First-principles data

r²SCAN gives alpha-gadolinium metaborate a min ω_opt(Γ) of 99 1/cm.

HSE06 predicts that CdInPS (Pmn2_1) has a calculated direct gap Eg^dir of 1.59 eV.

revTPSS predicts that La2RuOs3 (R-3m) has a calculated density of 14.03 g/cc and a D(EF) of 1.20 per eV per atom.

HSEsol gives CaCd3Ti2Sn2O12 (P1) a cell volume per atom of 11.2 Å^3/atom.

r2SCAN0 predicts that Na6Tb8O12(O2)3 (P2_1/c) has a calculated density of 6.44 g/cc and an energy above the convex hull of competing phases of 92 meV atom⁻¹.

r2SCAN+U predicts that La2VO5 (Pnma) has a ΔHf of -3.40 eV per atom.

r²SCAN gives lithium vanadium disulfide (R3m) (temperature: 300) (remark: without scattering by spins) a maximum directional lattice thermal conductivity at 300 K from the Boltzmann transport equation with r2SCAN of 14.36 W/(m K), a mean κ_lat at 300 K with no phonon–isotope scattering (r2SCAN phonon BTE) of 10.58 W/(m K), a lattice thermal conductivity κa at 300 K from r2SCAN BTE calculations of 14.36 W/(m K), a κ_lat,b (300 K, BTE, r2SCAN) of 14.36 W/(m K) and a c-axis lattice thermal conductivity at 300 K from the Boltzmann transport equation with r2SCAN of 2.58 W/(m K).

r2SCAN with independent particles and B3LYP's gap, at 532 nm gives Li5Al3B2Te10 (I-4) (gap: own, wavelength: 532, thickness: 500) a refractive index at 532 nm (for photon energies below the direct gap) of 2.58 and a Δn at 532 nm (for hν < direct Eg) of 0.046.